HSE06 hybrid DFT run on Ag5Al in P-62m, (10-10) surface, 8.6 Å film (remark: doubtful) finished: electronic DOS in a window of about ±0.2 eV centered on the Fermi energy = 0.259 states/eV per atom
MS1 run on monoclinic Ca2ScBiO6 in P2_1/c, (010) facet, thickness t = 5.8 Å (remark: doubtful: it includes the strain energy of another functional's geometry) finished: γ_surf = 1.2 J/m^2
HSE06 hybrid DFT run on InGa3Al3As7 in R3m finished: calculated widest gap in the density of states around EF = 1.106 eV, calculated highest occupied to lowest unoccupied eigenvalue gap = 1.106 eV
r2SCAN+rVV10 run on Sr2MoAlO6 in Fm-3m, neutral Sr vacancy, 40-atom cell finished: electronic DOS in a window of about ±0.4 eV centered on the Fermi energy = 0.259 states/eV per atom, spin polarisation near the Fermi level = 70.92 %, total magnetization of the cell = 2.011 Bohr magnetons, maximum local spin moment = 0.457 Bohr magnetons
r2SCAN meta-GGA run on zinc-blende AlP in F-43m, Br substituting for P, 6.25% Br (remark: doubtful) finished: total magnetization of the cell = 0.146 Bohr magnetons, maximum local spin moment = 0.007 Bohr magnetons
DFT (PBEsol) run on KMgSbBr5Cl in P1 finished: Hill shear modulus = 5.51 GPa, isotropic Young's modulus in the Voigt–Reuss–Hill (VRH) scheme = 14.55 GPa, highest Gamma-point phonon wavenumber of the calculated cell = 268.7 1/cm, mixing energy relative to KMgSbCl6 and KMgSbBr6 in the P312 structure = -0.171 meV atom⁻¹, Poisson's ratio (Hill) = 0.320, polycrystalline longitudinal elastic wave velocity vl = 2.463 km/s
r2SCAN+rVV10 run on tetragonal AuSnBi2 in P4/nmm finished: electronic DOS in a window of about ±0.4 eV centered on the Fermi energy = 0.506 states/eV per atom
HSE06 hybrid DFT run on Ba2TiNbO6 in Fm-3m, neutral Ba vacancy, 40-atom cell, from the pure elements (remark: doubtful: it includes the strain energy of another functional's geometry) finished: ΔEf = 3.3 eV
SOGGA run on trigonal Ti6Sn2O in P-3m1, (0001) facet, thickness t = 4.7 Å (remark: doubtful: it includes the strain energy of another functional's geometry) finished: γ_surf = 2.0 J/m^2
HISS run on orthorhombic HfNb2Sb in Cmcm, (001) facet, thickness t = 5.3 Å finished: work function = 3.8 eV
r2SCAN+SOC run on tetragonal Y3Au2Ga in P4/mmm finished: electronic DOS in a window of about ±0.2 eV centered on the Fermi energy = 0.527 states/eV per atom
MVS run on rhombohedral CoTeS2 in R-3m, P_{S} center, doped with 25% phosphorus finished: electronic DOS in a window of about ±0.4 eV centered on the Fermi energy = 0.677 states/eV per atom
HSE06 hybrid DFT run on Cr3Si-type Nb3Pt, Mo_{Pt} center, site fraction 1/8 finished: ΔE_sub = 1.1 eV
HISS run on orthorhombic Cs3VO2S2 in Imm2, (100) facet, thickness t = 16.3 Å finished: electron affinity (EA) = 1.3 eV
OFR2 run on trigonal TiWN2 in P3m1, Ti_{W}⁰ center (site 1 of 2), 32 atoms per supercell, pure elements as reference (remark: doubtful: it includes the strain energy of another functional's geometry) finished: ΔEf = -2.4 eV
r2SCAN meta-GGA run on trigonal sodium hexafluorotitanate in P-31m, V_{Na}⁰ center, simulation box of 27 atoms finished: total magnetization of the cell = 1 Bohr magnetons, maximum local spin moment = 0.169 Bohr magnetons